DFT results

The (101) face of Ru₄NiAl₅ [P4/mmm] (11.7-Å-thick slab) was studied in HSE06 (remark: doubtful: it includes the strain energy of another functional's geometry), where its specific surface energy equals 2.63 J/m2. The (010) face of Ga₂SSe₂ [Cm] (11.3-Å-thick slab) was studied in r2SCAN, where its specific surface energy equals 0.33 J/m2.